crystal, symmetry, system, functional, remark, result
Ga2In2As3F3, No. 146, -, DFT-PBE, doubtful: it includes the strain energy of another functional's geometry, formation energy per atom -0.88 eV/atom
HfW3C2, P63/mmc, -, DFT-PBEsol, -, a-axis length 3.038 angstrom; unit cell dimension c 19.77 angstrom; volumetric mass density 15.84 g cm⁻³; average nearest-neighbor distance ⟨d_NN⟩ 2.274 angstrom
PbMg4SiO8, No. 216, "(111) in-plane biaxial strain of +3%, no out-of-plane cell relaxation", MACE-MPA-0 (machine-learned potential), -, E_strained − E_unstrained 19.93 meV per atom; ⟨σ_∥⟩ (tension positive) 8.941 GPa
ZrTi3Si4, Pm, +3% biaxial strain in the (100) plane, SCAN, -, average DOS within approximately ±0.4 eV of the Fermi level 0.376 states/eV per atom